Task: estimate the hybrid DFT (HSE06) result for PbGe12Si11O46(O2) (space group P1).
Answer: computed band gap with spin-orbit coupling 4.13 eV

Task: estimate the HSE06+D3 result for Sr19Ga2Sn19O40 (space group C2).
Answer: computed band gap with spin-orbit coupling 0.40 eV, density 5.02 g/cm³ and energy above competing phases 241 meV/atom

Task: estimate the hybrid DFT (HSE06) result for Cs6Li5AlAs2Te2Se2 (space group Pma2).
Answer: computed band gap with spin-orbit coupling 2.04 eV

Q: What does B3LYP give for Ca16PdSn15O48 (space group R3)?
A: The computed band gap with spin-orbit coupling is 4.27 eV, the density is 5.02 g/cm³ and the energy above competing phases is 3 meV/atom.